DFT-PBE predicts that a neutral oxygen interstitial in HfMoSe3Te (space group P3m1, No. 156) (24-atom supercell) has a density of states within about 0.4 eV of the Fermi level of 0.243 states/eV per atom.

DFT-PBE predicts that P substituting for Sn in SnGe4Si (space group P3m1) (1 in 4) (remark: doubtful) has a density of states within about 0.4 eV of the Fermi level of 0.145 states/eV per atom.

PBE+D3(BJ) gives an ultrathin sheet of ordered In0.5Ga0.5Se (space group R3m, No. 160) (thickness of 3 layers) a theoretical band gap of 0.74 eV.

BLYP predicts that FeCoPt2 (space group Pmmm, No. 47) has a magnetic moment of 1.37 μB per atom.